Calculated properties

GeSi5 (P2/c) was studied in r2SCAN meta-GGA (remark: doubtful), where its electron effective mass equals 0.29 mₑ.
Ni2PdPtSi4Ti4 (Pm, no. 6) (cell parameters taken from Hf4PdPtNi2Si4) was studied in TPSS, where its electron effective mass equals 1.25 mₑ.
Within DFT (PBEsol), Hg2Al3GaTe8 (C2) (remark: doubtful) is found to have an electron effective mass of 0.13 mₑ.
Within r2SCAN meta-GGA, MgAgCl3 (P21/m) is found to have an electron effective mass of 0.41 mₑ.
BrO4Y3 (P4/mmm, no. 123) was studied in BLYP, where its electron effective mass equals 0.45 mₑ.
Within rMS-RPBEl, Rb2SBr4 (I4/mmm) (+1.5% shear strain between [100] and [001]) (remark: doubtful) is found to have an electron effective mass of 1.09 mₑ.
GeMg2O4Zn (C2/m, no. 12) was studied in r2SCAN meta-GGA, where its electron effective mass equals 0.80 mₑ.
Within TPSS, zincblende BeS (-2% equibiaxial strain in (001)) is found to have an electron effective mass of 0.35 mₑ.
Within rVV10, dry ice (CO2) (at p = 6 GPa) is found to have an electron effective mass of 0.86 mₑ.
Within r²SCAN+D3(BJ), C2F6Hg2O6S2 (P-1) (remark: doubtful) is found to have an electron effective mass of 7.11 mₑ.
Within r2SCAN meta-GGA, CdF8H4Sr (F222, no. 22) is found to have an electron effective mass of 0.62 mₑ.
GeS2 (P21/c, no. 14) was studied in DFT (PBEsol), where its electron effective mass equals 1.72 mₑ.
Bi2SSb2Te5 (R3m, no. 160) (uniaxially strained by +2% along [11-20], zero transverse strain) was studied in rev-vdW-DF2 (remark: doubtful: the gap is so narrow that the bands may be inverted), where its electron effective mass equals 0.17 mₑ.
Within rev-vdW-DF2, α-SnSe (Pnma) (+1.12% shear strain between [010] and [001]) is found to have an electron effective mass of 0.16 mₑ.
Within DFT-LDA, CsPb2F5 (I4/mmm) is found to have an electron effective mass of 0.42 mₑ.
Pb2S5Se2Zn5 (R3m, no. 160) was studied in DFT (PBEsol), where its electron effective mass equals 0.80 mₑ.